PBEsol on HSE06 geometries gives an O vacancy defect complexed with Si on the La site (v_O–Si_La) in hexagonal lanthana (charge +2, spin 1/2, on the O site with 6 La at a mean 2.73 Å, about Cs symmetry, nucleus: La with 6 O at 2.33 to 2.66 Å, 3.85 Å from the atom with the most spin, mean of 2 alike) (remark: the isotropic part lacks core polarization) an isotropic hyperfine constant a_iso of ¹³⁹La of 205 MHz and an anisotropic HF constant b of ¹³⁹La (defined by A∥ = a + 2b) of 22.7 MHz. HSE gives an O vacancy defect complexed with La on the Zr site (v_O–La_Zr) in HZO (space group Pc, No. 7) (polar orthorhombic phase, Hf and Zr in alternate (001) planes, charge 0, spin 1/2, on the O site with 1 Hf and 2 Zr at a mean 2.11 Å, about C1 symmetry, nucleus: La with 7 O at 2.30 to 2.81 Å, part of the defect, 3.71 Å from the atom with the most spin) (remark: the isotropic part lacks core polarization) an isotropic hyperfine constant a_iso of ¹³⁹La of 377 MHz and an anisotropic HF constant b of ¹³⁹La (defined by A∥ = a + 2b) of 42.9 MHz.